| formula | space group | system | functional | remark | result |
|---|---|---|---|---|---|
| monoclinic ZrO2 | P21/c | Cl on O's site, charge 0, spin 1/2, on the O site with 3 Zr at a mean 2.09 Å, about C1 symmetry, nucleus: Zr with 7 O at 2.03 to 2.32 Å, 4.02 Å from the atom with the most spin | PBEsol on HSE06 geometries | not checked against measurements | C<sub>Q</sub>(⁹¹Zr) -27.0 MHz |
| ordered Hf<sub>0.5</sub>Zr<sub>0.5</sub>O<sub>2</sub> | Pc, no. 7 | O self-interstitial, polar orthorhombic phase, Hf and Zr in alternate (001) planes, charge -1, spin 1/2, about C1 symmetry, nucleus: Zr with 8 O at 2.07 to 2.51 Å, 2.11 Å from the atom with the most spin | PBEsol on HSE06 geometries | this charge is never the stable one | C<sub>Q</sub>(⁹¹Zr) -42.0 MHz; spin density integrated over the atom's Voronoi cell -0.010 electrons |